DFT results

HSE06 hybrid DFT gives a C dangling bond (backed by three Si) near the interface of SiO2 on the polar faces of 4H-SiC (0.9 Å into the 4H-SiC from interface 2, the C face, (000-1), of 4H-SiC against SiO2) (remark: one site in one model) a spin-only total magnetic moment of the supercell, charge state 0 of 1 Bohr magnetons, a shortest bond length of the C atom, to Si, charge state 0 of 1.837 Å, a net atomic charge on the C atom from IAO population analysis, charge state 0 of -0.82 e and a largest atomic Hirshfeld spin population, on C, charge state 0 of 0.60 Bohr magnetons.